HSE06 hybrid DFT run on 4H-silicon carbide, Mg substitutional on Si complexed with a Si vacancy (Mg_Si–V_Si), on the quasi-cubic site of Si and the quasi-cubic site of Si, net spin 0 μB at charge 0 and 1 μB at charge -1, in a metastable form at charge -1 (remark: the same atoms are lower as another defect; the spin is unsure; may be a broken-symmetry spin state) finished: configuration-coordinate difference ΔQ between the q = 0 and q = -1 equilibrium geometries = 0.89 amu^½ Å, maximum atomic displacement between charge states 0 and -1 = 0.11 Å
LAK on r2SCAN geometries run on amorphous ternary oxide containing gallium and zinc in a mole ratio of 1 to 5, O atom (bonded to 1 Ga and 3 Zn; 3.41 Å from the defect) at an O vacancy (charge 0; the missing O was bonded to 1 Ga and 3 Zn; nearest metals Ga at 1.5 Å, Zn at 1.6 Å, Zn at 2.7 Å, Zn at 2.8 Å and Zn at 3.1 Å) (remark: such values missed their lab check; a learned potential made the glass) finished: ¹⁷O quadrupole coupling C_Q (eQV_zz/h) = 1.65 MHz
rev-vdW-DF2 run on CH₃O on CO-precovered Ru(10-15) (8.9 CO/nm²), 1.35 nm² cell (remark: the layer rearranges into a higher form than its reference, and a lower one may exist; the search may have missed a lower arrangement of the layer) finished: d_min(O–Ru), adsorbate O to surface Ru = 2.02 Å, intramolecular C–H bond length of the adsorbed species = 1.10 Å, intramolecular C–O bond length of the adsorbed species = 1.44 Å
DFT (PBEsol) run on Ag diffusion along the Σ11 (113)[1-10] symmetric tilt grain boundary in fcc Ir (remark: the same calculation in r2SCAN missed its lab check) finished: E_a along [1-10], with any defect formation energy included = 3.02 eV, E_a along [33-2], with any defect formation energy included = 4.09 eV, activation energy in the easiest direction minus the bulk value = -1.39 eV, Q_gb − Q_v + E_seg (minimum over directions, E_seg < 0 for segregation) = -1.82 eV
transition-state theory on r2SCAN+rVV10 run on Si(100)-(2×1), with one H on each dimer atom, reaction Si-H* + Ta(NMe2)5 → Si-NMe2* + TaH(NMe2)4 (ligand's swap with surface hydrogen), 1.18 nm² cell (remark: not checked against measurements) finished: log10 of the rate constant (s⁻¹) for reaction from the adsorbed state at 100 °C = -5.6, log10 of the rate constant (s⁻¹) for reaction from the adsorbed state at 200 °C = -1.9, log10 of the rate constant (s⁻¹) for reaction from the adsorbed state at 300 °C = 0.5, log10 of the rate constant (s⁻¹) for reaction from the adsorbed state at 400 °C = 2.1
RPBE//rev-vdW-DF2 run on reaction HfCp2Cl* → HfCp2* + Cl* on Hf/N-terminated HfN(100) (remark: this method puts whole depositions too far uphill) finished: energy change of the surface reaction, each species adsorbed on its own = -0.35 eV
r2SCAN meta-GGA run on sapphire (alumina), oxygen divacancy (V_O–V_O), net spin 1 μB at charge -1 and 0 μB at charge -2 finished: configuration-coordinate difference ΔQ between the q = -1 and q = -2 equilibrium geometries = 2.12 amu^½ Å, maximum atomic displacement between charge states -1 and -2 = 0.25 Å
r2SCAN+rVV10 run on bare Al(111) slab, surface Al atom (bonded to 7 Al, and to C of the adsorbate; 0.4 Å above the adsorbate-free surface's top heavy atom) beside intact adsorbed CoCp(CO)2, coverage 0.91 per nm² (remark: partly dissociated, with a bond stretched by over 18%) finished: smallest bond length d(Al–Al) = 2.83 Å, maximum Al–Al bond length = 2.99 Å, distance from surface Al to the bonded C atom of the adsorbate = 2.09 Å
ωB97M-V/C-PCM//B3LYP-D4 run on process HF + SiF₃(CH₂OH) → CH₃OH + SiF₄ in the aqueous phase, undissociated molecules at 1 mol/L in pure water, no explicit solvent (remark: checked against only a few measurements) finished: Gibbs free energy of reaction at 25 °C = -125.8 kJ mol⁻¹
RPBE on r2SCAN geometries run on Mo₂C (dimolybdenum carbide) (space group Pbcn, orthorhombic), Mg interstitial (Mgᵢ) (remark: not checked against measurements) finished: heat of solution of Mg from bulk magnesium = 5.69 eV
HSE06 hybrid DFT run on hexagonal La2O3 (space group P-3m1), Ge on La's site next to interstitial O, charge +2, spin 1/2, about C1 symmetry, nucleus: O with 1 Ge at 1.77 Å and 3 La at 2.64 to 2.65 Å, 2.71 Å from the atom with the most spin finished: ¹⁷O hyperfine coupling (A_xx + A_yy + A_zz)/3 = -3.10 MHz, ¹⁷O dipolar hyperfine coupling T (A∥ = a_iso + 2T) = -3.69 MHz, ¹⁷O C_Q = -6.11 MHz, asymmetry parameter η = 0.05, net unpaired spin inside the atomic Voronoi polyhedron = 0.018 electrons, local s-channel spin population (PAW-sphere projection) = 0.001 electrons
rev-vdW-DF2 run on Q³ α-cristobalite SiO₂(101) surface (4.9 SiOH nm⁻²), band of the C-C stretch of CH2 bonded to two C (mixed with the rock of CH2 bonded to two C; the 2nd highest in wavenumber of 4 such; one mode per cell) at the reacting site after the step O-H* + Ir(EtCp)(cod) → O-Ir(cod)* + EtCpH (cod = 1,5-cyclooctadiene), 1.6 nm² cell (remark: such values missed their lab check in r2SCAN+rVV10; the product may have lower forms) finished: wave number (harmonic) = 993 cm^-1